DFT results

Task: estimate the DFT-PBEsol result for Ba2HfRuO6 (P4/mmm) (remark: not the ground state).
Answer: magnetic moment 0.14 μB/atom

Q: What does DFT-PBE give for Ba2TiVS6 (P-3m1) (ε_biax = +1% in the (0001) plane)?
A: The magnetic moment is 0.02 μB/atom.

Task: estimate the DFT-PBE result for Lu3MnFe2Sn6 (Cmmm).
Answer: magnetic moment 0.55 μB/atom

Q: What does PBE+U give for KCo4SbO7 (Cmc21)?
A: The magnetic moment is 0.00 μB/atom.